{"formula": "gaseous CBrI2⁻", "case": "singlet, anion of: bromodiiodomethyl radical", "xc": "ωB97X-D3(BJ)", "r(C-Br) [Å]": 2.010, "centre-to-ligand C–I distance [Å]": 2.216, "angle Br-C-I [°]": 104, "I–C–I angle [°]": 104}
{"formula": "gaseous BrCN⁻", "case": "doublet, anion of: cyanogen bromide", "xc": "ωB97X-D3(BJ)", "r(C-Br) [Å]": 2.500, "r(C-N) [Å]": 1.163, "angle Br-C-N [°]": 178}
{"formula": "gaseous CBrI3⁺", "case": "doublet, rearranged, cation of: bromotriiodomethane", "xc": "ωB97X-D3(BJ)", "r(C-Br) [Å]": 1.885, "distance between the closest pair of carbon and iodine atoms [Å]": 2.091}